Calculated properties

According to LAK with a full core hole on r²SCAN geometries, an O atom (neighbours Ga at 1.84 Å (which has 4 O), Zn at 1.99 Å (4 O), Zn at 2.05 Å (4 O), Zn at 2.10 Å (4 O)) in amorphous InGaZnO4 (cooled at 3 K/ps) (defect-free, quenched sample 3, 1 eV broadening, energy scale calibrated to ZnO's measured peak) (remark: such values missed their lab check; a learned potential made the glass) has an onset energy of the oxygen K-edge NEXAFS spectrum at the 0.25 Mb level of 532.63 eV, a normalized first moment of the O K-edge XAS spectrum over 528–548 eV of 538.47 eV, an energy position of peak 1 of 3 in the O K-edge X-ray absorption near-edge structure of 534.6 eV, an O K-edge absorption peak energy (2nd of 3 peaks) of 536.7 eV and an O K-edge XANES peak position (peak 3 of 3) of 542.6 eV.